First-principles data

We ran r²SCAN+rVV10 on Li(NH3)B3H8 (Cc) (remark: without LO-TO splitting) and found that its top optical phonon is 3554 cm⁻¹. When Sr5OS4 (I4) is calculated with r²SCAN+rVV10 and r²SCAN, the strongest Raman line is 114 cm-1, the strongest Raman line percent of area is 16, the strongest Raman line efficiency is 9.2 ×10⁻⁹ per cm per sr, the total Raman efficiency is 56 ×10⁻⁹ per cm per sr and the mean electronic permittivity is 4.19.